Within r2SCAN, Ti3Nb3Bi2 [R32] (remark: metallic, and in good metals electrons carry most of the heat) is found to have a bulk-to-shear modulus ratio of 3.82, a longitudinal speed of sound of 4.46 km/s, a sound velocity vT (shear mode) of 1.97 km/s, a mean sound speed of 2.22 km/s, a Debye temperature of 248 K and a minimum lattice contribution to the thermal conductivity of 0.66 W/m-K. Within r2SCAN shifted to the HSE06 gap, Tl2SrTa2O7 [#139] is found to have a refractive index in the long-wavelength limit of 2.21, an ε∞ of 4.90, a refractive index n (λ = 589 nm) of 2.29, a Δn (long-wavelength limit) of 0.014, a Δn(589 nm) of 0.005 and a constringence of 22.